Calculated properties

| crystal | functional | remark | result |
|---|---|---|---|
| amorphous ITZO (Zn:In:Sn = 51:36:13) | r²SCAN with HSE06's shift | a learned potential made the glass | index of refraction (n) for 633 nm light 2.143 |
| amorphous Zr-Al-Ba-O (cation ratio Zr:Al:Ba = 67:17:16) | r²SCAN+rVV10 | a learned potential made the glass | mass density (ρ) 5.073 g/cm^3; elastic modulus 96.8 GPa; mean coordination of the cations 6.24; average bond distance 2.233 Å; ΔE<sub>f</sub> -3.54 eV/atom |